compound	system	theory	remark	result
rocksalt MgO	migration of the Ca_Mg–Va_Mg pair, charge state -2	r2SCAN	-	migration barrier for 3D diffusion 2.31 eV; energy of the highest saddle point for an impurity jump 2.31 eV
InGaZnO4	Li migration by the interstitial mechanism, ordered crystalline, charge +1	HSE06	this method missed its lab check	ΔE_m ([0 1 0] direction) 0.31 eV
SiGe	In migration by the interstitial mechanism, ordered zinc-blende, charge +1	RPA+ on HSE06's orbitals	In r2SCAN the search met a form with two or more host atoms on other elements' sites, 1.3 eV under the path's top; HSE06's gap at that k-point is only 0.27 eV in one structure, and the RPA is unsure at small gaps; The program warned of excitonic_instability and gap_may_close	activation energy for 3D migration 1.48 eV
4H-SiC	Ru hopping between interstitial positions, charge state 0	r2SCAN	-	migration energy barrier E_m parallel to the (0 0 1) plane 1.57 eV; three-dimensional diffusion barrier (upper limit) 2.65 eV